First-principles data

r2SCAN+rVV10 run on Sr5Se7 (P-1) finished: stiffness coefficient c44 = 16.4 GPa, stiffness coefficient c55 = 15.9 GPa, stiffness coefficient c66 = 20.3 GPa, stiffness coefficient c14 = -0.2 GPa, stiffness coefficient c15 = 2.3 GPa, stiffness coefficient c16 = -1.1 GPa